an extra N atom in amorphous W2N, in one cell, at the highest saddle of the easiest endless path, with nearby atoms W 1.91, W 1.92, W 2.00 Å away, without zero-point energy by r²SCAN (remark: not checked against measurements; the glass itself settled at a saddle, which makes this unsure; exchange with the host's own atoms wasn't searched, and may be easier; for H in metallic glasses such barriers are mostly above the measured ones; a learned potential made the glass) => energy barrier to permeation per permeating atom measured from gas-phase N$_2$ 1.92 eV
added hydrogen atom in amorphous MoN, ensemble average over cells, no zero-point contribution by r²SCAN (remark: not checked against measurements; an unconverged hop may be higher; for H in metallic glasses such barriers are mostly above the measured ones; a learned potential made the glass) => energy barrier to permeation per permeating atom measured from gas-phase H$_2$ 1.05 eV, E$_a$,diff 1.38 eV
an extra O atom in amorphous W4N, in one cell, at the highest saddle of the easiest endless path, with nearby atoms W 1.91, W 1.99, W 2.04 Å away, without zero-point energy by RPBE on rescaled r2SCAN geometries (remark: not checked against measurements; for H in metallic glasses such barriers are mostly above the measured ones; a learned potential made the glass) => permeation activation energy (per atom, referenced to gas-phase triplet O$_2$) -0.12 eV, E$_a$,diff 2.26 eV
an extra O atom in amorphous W2C, mean over cells, without zero-point energy by r²SCAN (remark: not checked against measurements; an unconverged hop may be higher; for H in metallic glasses such barriers are mostly above the measured ones; a learned potential made the glass) => permeation activation energy (per atom, referenced to gas-phase triplet O$_2$) 0.27 eV, E$_a$,diff 2.47 eV
added nitrogen atom in amorphous WSi$_2$, in one cell, at the highest saddle of the easiest endless path, with nearby atoms Si 1.79, Si 1.85, Si 1.99, W 2.35 Å away, without zero-point energy by r²SCAN (remark: not checked against measurements; for H in metallic glasses such barriers are mostly above the measured ones; a learned potential made the glass) => energy barrier to permeation per permeating atom measured from gas-phase N$_2$ 1.28 eV, E$_a$,diff 1.91 eV
an extra N atom in amorphous Ti42Si8N50, mean over cells, without zero-point energy by RPBE on rescaled r2SCAN geometries (remark: not checked against measurements; exchange with the host's own atoms wasn't searched, and may be easier; for H in metallic glasses such barriers are mostly above the measured ones; a learned potential made the glass) => energy barrier to permeation per permeating atom measured from gas-phase N$_2$ 1.41 eV
an extra Cl atom in amorphous Ta36Si14N50, mean over cells, without zero-point energy by RPBE on rescaled r2SCAN geometries (remark: not checked against measurements; leaves out a cell with no converged saddle; for H in metallic glasses such barriers are mostly above the measured ones; a learned potential made the glass) => energy barrier to permeation per permeating atom measured from gas-phase Cl$_2$ 4.04 eV
added hydrogen atom in amorphous TiN, ensemble average over cells, no zero-point contribution by r²SCAN (remark: not checked against measurements; for H in metallic glasses such barriers are mostly above the measured ones; a learned potential made the glass) => energy barrier to permeation per permeating atom measured from gas-phase H$_2$ 1.30 eV, E$_a$,diff 2.01 eV
added fluorine atom in amorphous Ta$_2$N, in one cell, at the highest saddle of the easiest endless path, with nearby atoms Ta 2.00, Ta 2.18, N 2.23, Ta 2.39, Ta 2.43 Å away, without zero-point energy by RPBE on rescaled r2SCAN geometries (remark: not checked against measurements; for H in metallic glasses such barriers are mostly above the measured ones; a learned potential made the glass) => energy barrier to permeation per permeating atom measured from gas-phase F$_2$ -0.53 eV, E$_a$,diff 2.25 eV
added fluorine atom in amorphous WSi$_2$, in one cell, at the highest saddle of the easiest endless path, with nearby atoms Si 1.76, Si 1.98, W 2.45 Å away, without zero-point energy by PBEsol on rescaled r2SCAN geometries (remark: not checked against measurements; a cell of the glass isn't fully settled; for H in metallic glasses such barriers are mostly above the measured ones; a learned potential made the glass) => energy barrier to permeation per permeating atom measured from gas-phase F$_2$ -0.05 eV, E$_a$,diff 1.95 eV
added fluorine atom in amorphous WN, in one cell, at the highest saddle of the easiest endless path, with nearby atoms W 1.94, N 2.13, W 2.35 Å away, without zero-point energy by RPBE on rescaled r2SCAN geometries (remark: not checked against measurements; for H in metallic glasses such barriers are mostly above the measured ones; a learned potential made the glass) => energy barrier to permeation per permeating atom measured from gas-phase F$_2$ 0.31 eV, E$_a$,diff 2.43 eV
added boron atom in amorphous Ta$_2$N, in one cell, at the highest saddle of the easiest endless path, with nearby atoms N 2.13, Ta 2.15, Ta 2.19, Ta 2.26, Ta 2.31, Ta 2.63 Å away, without zero-point energy by PBEsol on rescaled r2SCAN geometries (remark: not checked against measurements; for H in metallic glasses such barriers are mostly above the measured ones; a learned potential made the glass) => activation energy of permeation (per atom, from α-rhombohedral B) 1.85 eV, E$_a$,diff 3.47 eV
an extra N atom in amorphous Ru50Ta50, in one cell, at the highest saddle of the easiest endless path, with nearby atoms Ta 1.97, Ta 2.00, Ta 2.04, Ru 2.19 Å away, without zero-point energy by RPBE on rescaled r2SCAN geometries (remark: not checked against measurements; for H in metallic glasses such barriers are mostly above the measured ones; a learned potential made the glass) => energy barrier to permeation per permeating atom measured from gas-phase N$_2$ 0.05 eV, E$_a$,diff 1.47 eV
an extra C atom in amorphous Ru50Ta50, mean over cells, without zero-point energy by r²SCAN (remark: not checked against measurements; for H in metallic glasses such barriers are mostly above the measured ones; a learned potential made the glass) => activation energy of permeation (per atom, from diamond) 0.99 eV, E$_a$,diff 1.93 eV
added hydrogen atom in amorphous WSi$_2$, in one cell, at the highest saddle of the easiest endless path, with nearby atoms W 1.82, W 1.85, Si 2.01, Si 2.05 Å away, without zero-point energy by RPBE on rescaled r2SCAN geometries (remark: not checked against measurements; a cell of the glass isn't fully settled; for H in metallic glasses such barriers are mostly above the measured ones; a learned potential made the glass) => energy barrier to permeation per permeating atom measured from gas-phase H$_2$ 1.12 eV, E$_a$,diff 0.90 eV
added chlorine atom in amorphous MoN, ensemble average over cells, no zero-point contribution by r²SCAN (remark: not checked against measurements; leaves out a cell with no converged saddle; for H in metallic glasses such barriers are mostly above the measured ones; a learned potential made the glass) => energy barrier to permeation per permeating atom measured from gas-phase Cl$_2$ 3.25 eV
added hydrogen atom in amorphous Pd$_{80}$Si$_{20}$, without zero-point correction, top of the lowest-barrier long-range migration path in one cell, palladium neighbors at 1.70, 1.70 and 1.70 Å by PBEsol on rescaled r2SCAN geometries (remark: the same calculation in r2SCAN missed its lab check on diffusion barriers; for H in metallic glasses such barriers are mostly above the measured ones; a learned potential made the glass) => energy barrier to permeation per permeating atom measured from gas-phase H$_2$ 0.05 eV, E$_a$,diff 0.36 eV
added hydrogen atom in amorphous TiSi, in one cell, at the highest saddle of the easiest endless path, with nearby atoms Si 1.72, Ti 1.78, Ti 1.80 Å away, without zero-point energy by r²SCAN (remark: not checked against measurements; for H in metallic glasses such barriers are mostly above the measured ones; a learned potential made the glass) => energy barrier to permeation per permeating atom measured from gas-phase H$_2$ 0.68 eV, E$_a$,diff 1.21 eV
an extra H atom in amorphous Ti60Ni40, in one cell, at the highest saddle of the easiest endless path, with nearby atoms Ni 1.59, Ti 1.87, Ti 1.97, Ti 1.97 Å away, without zero-point energy by r²SCAN (remark: this method missed its lab check on diffusion barriers; for H in metallic glasses such barriers are mostly above the measured ones; a learned potential made the glass) => energy barrier to permeation per permeating atom measured from gas-phase H$_2$ -0.15 eV, E$_a$,diff 0.62 eV
added oxygen atom in amorphous Ta$_{50}$Si$_{20}$N$_{30}$, without zero-point correction, top of the lowest-barrier long-range migration path in one cell, tantalum neighbors at 2.02, 2.17 and 2.27 Å by RPBE on rescaled r2SCAN geometries (remark: not checked against measurements; for H in metallic glasses such barriers are mostly above the measured ones; a learned potential made the glass) => permeation activation energy (per atom, referenced to gas-phase triplet O$_2$) -0.97 eV
added oxygen atom in amorphous Ta$_{50}$C$_{25}$N$_{25}$, without zero-point correction, top of the lowest-barrier long-range migration path in one cell, tantalum neighbors at 1.94, 2.16 and 2.17 Å by RPBE on rescaled r2SCAN geometries (remark: not checked against measurements; for H in metallic glasses such barriers are mostly above the measured ones; a learned potential made the glass) => permeation activation energy (per atom, referenced to gas-phase triplet O$_2$) -1.23 eV
an extra F atom in amorphous TiSi, in one cell, at the highest saddle of the easiest endless path, with nearby atoms Si 1.93, Ti 2.13, Ti 2.37, Ti 2.54 Å away, without zero-point energy by PBEsol on rescaled r2SCAN geometries (remark: not checked against measurements; for H in metallic glasses such barriers are mostly above the measured ones; a learned potential made the glass) => energy barrier to permeation per permeating atom measured from gas-phase F$_2$ -1.10 eV
added fluorine atom in amorphous Ti$_{37}$Al$_{27}$C$_{36}$, in one cell, at the highest saddle of the easiest endless path, with nearby atoms Al 1.73, Ti 2.01, Al 2.54 Å away, without zero-point energy by RPBE on rescaled r2SCAN geometries (remark: not checked against measurements; a cell of the glass isn't fully settled; for H in metallic glasses such barriers are mostly above the measured ones; a learned potential made the glass) => energy barrier to permeation per permeating atom measured from gas-phase F$_2$ -2.03 eV, E$_a$,diff 1.49 eV
added oxygen atom in amorphous Ru$_{72}$B$_{28}$, in one cell, at the highest saddle of the easiest endless path, with nearby atoms Ru 1.94, Ru 1.95, Ru 2.00, Ru 2.46 Å away, without zero-point energy by r²SCAN (remark: not checked against measurements; for H in metallic glasses such barriers are mostly above the measured ones; a learned potential made the glass) => permeation activation energy (per atom, referenced to gas-phase triplet O$_2$) 1.01 eV, E$_a$,diff 1.51 eV
added carbon atom in amorphous Ta$_4$N$_5$, in one cell, at the highest saddle of the easiest endless path, with nearby atoms N 1.45, Ta 2.09, Ta 2.22, Ta 2.25, Ta 2.33 Å away, without zero-point energy by RPBE on rescaled r2SCAN geometries (remark: not checked against measurements; for H in metallic glasses such barriers are mostly above the measured ones; a learned potential made the glass) => activation energy of permeation (per atom, from diamond) 3.51 eV, E$_a$,diff 3.66 eV
added oxygen atom in amorphous WSi$_2$, ensemble average over cells, no zero-point contribution by PBEsol on rescaled r2SCAN geometries (remark: not checked against measurements; for H in metallic glasses such barriers are mostly above the measured ones; a learned potential made the glass) => permeation activation energy (per atom, referenced to gas-phase triplet O$_2$) -0.58 eV
added nitrogen atom in amorphous Ti$_{37}$Al$_{27}$C$_{36}$, in one cell, at the highest saddle of the easiest endless path, with nearby atoms Al 1.81, Al 1.85, Al 1.93, Ti 2.41 Å away, without zero-point energy by r²SCAN (remark: not checked against measurements; for H in metallic glasses such barriers are mostly above the measured ones; a learned potential made the glass) => energy barrier to permeation per permeating atom measured from gas-phase N$_2$ -0.49 eV, E$_a$,diff 1.28 eV
added carbon atom in amorphous Ta$_{36}$Si$_{14}$N$_{50}$, in one cell, at the highest saddle of the easiest endless path, with nearby atoms N 1.37, Ta 2.05, Ta 2.15, Ta 2.43 Å away, without zero-point energy by PBEsol on rescaled r2SCAN geometries (remark: not checked against measurements; for H in metallic glasses such barriers are mostly above the measured ones; a learned potential made the glass) => activation energy of permeation (per atom, from diamond) 3.34 eV, E$_a$,diff 2.83 eV
added fluorine atom in amorphous W$_2$N, ensemble average over cells, no zero-point contribution by PBEsol on rescaled r2SCAN geometries (remark: not checked against measurements; a cell of the glass isn't fully settled; leaves out a cell with no converged saddle; for H in metallic glasses such barriers are mostly above the measured ones; a learned potential made the glass) => energy barrier to permeation per permeating atom measured from gas-phase F$_2$ 0.08 eV
added hydrogen atom in amorphous W$_2$N, in one cell, at the highest saddle of the easiest endless path, with nearby atoms W 1.77, W 1.90, W 1.91, W 2.24 Å away, without zero-point energy by PBEsol on rescaled r2SCAN geometries (remark: not checked against measurements; for H in metallic glasses such barriers are mostly above the measured ones; a learned potential made the glass) => energy barrier to permeation per permeating atom measured from gas-phase H$_2$ 0.52 eV, E$_a$,diff 1.03 eV
added hydrogen atom in amorphous Ni$_{50}$Zr$_{50}$, in one cell, at the highest saddle of the easiest endless path, with nearby atoms Ni 1.57, Zr 2.03, Zr 2.10 Å away, without zero-point energy by PBEsol on rescaled r2SCAN geometries (remark: the same calculation in r2SCAN missed its lab check on diffusion barriers; for H in metallic glasses such barriers are mostly above the measured ones; a learned potential made the glass) => energy barrier to permeation per permeating atom measured from gas-phase H$_2$ -0.24 eV, E$_a$,diff 0.68 eV
added hydrogen atom in amorphous Cu$_{50}$Zr$_{50}$, without zero-point correction, top of the lowest-barrier long-range migration path in one cell, zirconium neighbors at 1.91, 1.92 and 1.92 Å by r²SCAN (remark: this method missed its lab check on diffusion barriers; for H in metallic glasses such barriers are mostly above the measured ones; a learned potential made the glass) => energy barrier to permeation per permeating atom measured from gas-phase H$_2$ -0.37 eV, E$_a$,diff 0.66 eV